Within HSE06, Rh on Ga's site in InGaZnO4 (P2/m) (with its cations ordered, net spin 0 μB at charge +2 and 1 μB at charge +1) (remark: such energies were too low in their lab check) is found to have a vertical transition energy for radiative electron capture, initial charge state +2 of 1.21 eV and a vertical valence-band-to-defect transition energy, initial charge +2 of 1.81 eV.
Within r²SCAN molecular dynamics, one impact of a neutral 25 eV Xe atom on single-layer MoS₂ (normally incident, aimed 1.44 Å from one top-layer S atom and 1.89 Å from another, substrate temperature 0 K, depths relative to the highest substrate atom, negative above it) (remark: one trajectory, not a mean) is found to have a kinetic energy of the projectile at t = 65.5 fs of 4.74 eV, a kinetic energy of the projectile at t = 108 fs of 0.09 eV, a kinetic energy of the projectile at t = 184.4 fs of 4.16 eV, a kinetic energy of the projectile at t = 205.6 fs of 6.18 eV, a kinetic energy of the projectile at t = 226.4 fs of 7.14 eV and a kinetic energy of the projectile at t = 265.9 fs of 7.42 eV.
The jump of one host Al atom into a neighboring Al vacancy in Al8Mo3 (C2/m) (2.65 Å jump with fractional vector -0.04, -0.5, 0.18, from the 4i Al site whose nearest neighbor is Al at 2.65 Å to an equivalent one, cell with β = 101°) was studied in RPBE + a wind-force scattering model (remark: the same calculation in r2SCAN missed its lab check; the scattering model may not suit this case; may be far off, as the crystal has few carriers; the calculated sign isn't robust; its sign is often wrong in transition metals), where its electron-wind parameter K = ρZ_wind for I ∥ jump vector, counted negative when the wind drives the atom along the electron flow equals -413 μΩ cm.
Within r²SCAN on r²SCAN+rVV10 geometries, 180° domain wall on (100) in ferroelectric orthorhombic Pca2_1 Hf₀.₅Zr₀.₅O₂ with Y substituted for Hf at the wall (wall propagation with O ions staying in their original cation tetrahedra, tetragonal pattern conserved, in-register polar layers, layer-by-layer cation alternation along the c axis, defect in charge state -1 at (0, 0, 0) of the nonpolar parent phase's cell, 1 defect per 51 Å² of domain wall) (remark: not checked against measurements; depends on the cell's width) is found to have a pristine-wall migration barrier for the same area of wall of 0.292 eV.
Within r2SCAN, a Si dangling bond (backed by three O) with added H near the interface of SiO2 on Si(111) (4.8 Å deep in a-SiO₂, measured from interface 2) (remark: one site in one model; shallow levels aren't counted; a lower structure may be missing) is found to have an equilibrium charge state for any Fermi level position in the Si gap of 0.00 e.
The close-packed step with a square microfacet (A-step) on the N termination of the (111) surface of cubic titanium nitride (Fm-3m) (stepped (223) surface, 12.0 Å terraces separated by unreconstructed monolayer-high steps, edge termination favored by PBEsol at the middle of the chemical potential range, least coordinated site N with 3 neighbors, 0.33 N atoms per period short of the bulk-plus-terrace count, evaluated for the Ti atom having 5 neighbors in a 2.53 Å radius) was studied in PBEsol, where its outward displacement from the bulk position normal to the vicinal surface equals -0.10 Å, its average change from bulk in the lengths of bonds to neighboring atoms equals -4.2 % and its mean energy of the filled d states (EF set to zero) equals -3.50 eV.
hexagonal LuPdAl (P-62m) ((11-20) single crystal, in-plane transport perpendicular to [0001], fully diffuse surface scattering (p = 0)) was studied in PBEsol + a Boltzmann size-effect model (remark: not checked against measurements; its bulk resistivity comes from a calculation that missed its lab check; the lattice has imaginary phonons at 295 K in one or more functionals), where its resistivity at 295 K for a film thickness of 5 nm equals 58.9 μΩ cm, its resistivity at 295 K for a film thickness of 10 nm equals 48.5 μΩ cm and its resistivity at 295 K for a film thickness of 20 nm equals 43.3 μΩ cm.
Within r2SCAN, P at the Mo(110)/β-Si₃N₄(0001) coincidence interface (1.05 nm² of interface per solute atom, surface cell ratio 15:2, relative rotation 19.5°, residual Si₃N₄ strain 3.6% / 1.5%) (remark: not checked against measurements; an idealized interface, with no sites tried inside the Si3N4; the fracture surfaces are metastable; includes a transfer of charge that parted faces wouldn't have) is found to have a surface segregation energy E_seg^surf relative to substitution in bulk Mo, solute on the Si₃N₄ fracture surface (negative if bound) of -1.09 eV.
A surface Ru atom (bonded to 9 Ru, and to Mo of the adsorbate; 1.2 Å below the adsorbate-free surface's top heavy atom) beside reacted Mo(C6H6)2 (split into C6H6Mo (on O and Ru) and C6H6 (with no bond to the surface)) on (2×2)-O/Ru(0001) (0.25 ML, hcp hollow) (areal coverage of 0.99 per square nanometer) was studied in r²SCAN ΔSCF on r²SCAN+rVV10 geometries (remark: its lab check passed, but had no case like this; other products may be lower), where its Ru 3d5/2 binding energy (referenced to the Fermi level, calibrated to one measured line) equals 279.66 eV, its Ru 3d5/2 binding energy shift relative to the substrate peak equals -0.34 eV, its initial-state contribution to the Ru 3d5/2 core-level shift relative to the substrate peak equals -0.29 eV and its relaxation contribution to the Ru 3d5/2 chemical shift with respect to the substrate peak equals -0.05 eV.
Within PBEsol on HSE06 geometries, Al on Si's site in HfSiO4 (I41/amd) (charge +1, spin 1, about C2 symmetry, nucleus: Si with 4 O at 1.62 to 1.63 Å, 3.27 Å from the atom with the most spin, mean of 2 alike) (remark: a lower, rearranged state exists; not a gapped ground state in this method) is found to have a Voronoi spin population of the atom of -0.001 electrons.
H substituting for S in free-standing monolayer 1T-HfS₂ was studied in r²SCAN+rVV10, where its lowest-energy charge state for a mid-gap Fermi level equals 1 e.
gaseous WOBr2⁻ (doublet, anion of: dibromooxotungsten) was studied in B2GP-PLYP-D3(BJ)//ωB97X-D3(BJ), where its change in electronic energy from doublet to quartet equals 0.57 eV.
Within transition-state theory with Eckart tunneling on ωB97M-V//ωB97X-D3(BJ), MoCl₅ + CH₃CH(CH₃)OH → Mo(CH₃CH(CH₃)O)Cl₄ + HCl (protonolysis, gas phase) (remark: this method missed its lab check on rates) is found to have a log₁₀[k∞(100 °C)/(cm³ molec⁻¹ s⁻¹)] of -14.8, a log₁₀[k∞(200 °C)/(cm³ molec⁻¹ s⁻¹)] of -15.0, a log₁₀[k∞(300 °C)/(cm³ molec⁻¹ s⁻¹)] of -15.1 and a log₁₀[k∞(400 °C)/(cm³ molec⁻¹ s⁻¹)] of -15.1.
Within harmonic transition-state theory on r²SCAN+rVV10//rev-vdW-DF2, the reaction Ti(N(CH3)2)2(C2H4)Cl* → Ti(N(CH3)2)2Cl* + C2H4* on Al-terminated γ-TiAl(110) (remark: the same calculation in rev-vdW-DF2 missed its lab check on barriers; the energy of spin polarization is rev-vdW-DF2's; the program warned about an electronic state; the slab's lower magnetic state isn't used) is found to have a log₁₀ of the forward rate constant kf (s⁻¹) at 200 °C of 6.3, a log₁₀ of the forward rate constant kf (s⁻¹) at 300 °C of 7.6, a log₁₀ of the forward rate constant kf (s⁻¹) at 400 °C of 8.6 and a lg(k_rev/s⁻¹) at 300 °C, site-normalised, unit coverages of 6.3.
Within rev-vdW-DF2, the reaction CO* → C* + O* on Al-terminated θ-CuAl2(001) (remark: this method missed its lab check) is found to have a forward activation barrier from the adsorbed reactant of 0.38 eV and an Ea,app (from the gas-phase reactant) of -0.44 eV.
Within r²SCAN+rVV10, polar orthorhombic (space group No. 29) ZrO₂ co-substituted with Y (6.25% of cation sites) and Si (3.12% of cation sites) plus compensating O-site vacancies (1.56% of O sites) (fully relaxed, one Zr₂₉Y₂SiO₆₃ SQS, uniform switching through the tetragonal P4_2/nmc structure) is found to have a mean anion shift relative to the cation sublattice of 0.451 Å and an effective charge per anion over the polarisation reversal path of -1.99 e.
the gas-phase reaction RuO4 + B(OH)(OSiH3)2 → RuO3(OB(OSiH3)2)(OH) (second reactant: a molecular model of boron's hydroxyl; surface modeled: silica) was studied in ωB97M-V//ωB97X-D3(BJ) (remark: not checked against measurements), where its Δ‡H at 298 K (singlet PES, referenced to separated reactants) equals 125.6 kJ mol⁻¹.
the gas-phase dissociation SnH2Me → SnH2 + CH3 was studied in CCSD(T)//ωB97X-D3(BJ) (remark: not checked against measurements), where its bond dissociation energy D_0 equals 1.70 eV.
Within r2SCAN, the complex formed by fluorine incorporated on the oxygen sublattice and fluorine incorporated on the oxygen sublattice in alpha-quartz silica (P3₂21) (charge 0, C1 symmetry, atom: the defect's F with the shorter distance to its nearest Si, with 1 Si as neighbours) (remark: the structure may be metastable in r2SCAN) is found to have an on-site force constant along the stiffest axis (all other atoms fixed) of 39.1 eV/Å², an intermediate principal value of the onsite force-constant tensor Φii (all other atoms clamped) of 5.50 eV/Å² and a self-force constant along the softest principal axis with the rest of the lattice frozen of 3.25 eV/Å².
Within rev-vdW-DF2, the band of the symmetric Hf-Cl stretch of Cl bonded to Hf (one mode per cell) at the reacting site after the step HfCl4 → HfCl3* + Cl* on Cu(111) with no preadsorbed species (cell covering 0.9 square nanometres) (remark: the product may have lower forms) is found to have an avg. bond length (stretching bonds) of 2.332 Å.
Within r²SCAN+rVV10, the polar Pca2₁ phase of Hf₀.₅Zr₀.₅O₂ with 6.25 cat.% Ti ((111)-oriented film at +1% biaxial strain, single Hf₁₅Zr₁₅Ti₂O₆₄ special quasirandom structure) is found to have a mean Ti charge state from Bader partitioning, positive for electron loss of 2.36 e, a mean Hf charge state from Bader partitioning, positive for electron loss of 2.73 e, a mean Zr charge state from Bader partitioning, positive for electron loss of 2.69 e and a mean O charge state from Bader partitioning, positive for electron loss of -1.34 e.
Within dielectric-dependent range-separated hybrid r²SCAN, a vanadium atom replacing one tungsten atom in a freestanding 2H-phase WSe₂ monolayer biaxially stretched by 2% (remark: depends on the cell's size; such values missed their lab check) is found to have an E(1+/0) - E_VBM of 0.17 eV, an E_CBM - E(1+/0) of 2.12 eV and a (+1/0) charge transition level relative to the vacuum level of -5.67 eV.
the gas-phase reaction GaCl2(NHtBu) → GaCl2(NH2) + Me2C=CH2 was studied in PBE0-D3(BJ), where its imaginary frequency of the transition state (absolute value) equals 1498 1/cm, its breaking C-H bond length in the transition state equals 1.248 Å, its breaking N-C bond length in the transition state equals 2.297 Å and its d(N-H) of the forming bond in the transition state equals 1.527 Å.
formation of the Br⁺ fragment ion from gaseous ZnFBr⁺ by neutral loss of ZnF was studied in ωB97M-V//ωB97X-D3(BJ) (remark: not checked against measurements), where its reaction energy for dissociation at 0 K equals 4.40 eV.